Simulation summary

Q: What does scalar-relativistic r2SCAN give for an isolated pair of neutral Zr and Cs atoms (lowest electronic state found, head-on collision, by centre-of-mass energy) (remark: not checked against measurements)?
A: The distance of closest approach (at 300 eV) is 0.979 Å, the distance of closest approach (at 1000 eV) is 0.709 Å and the distance of closest approach (at 3000 eV) is 0.506 Å.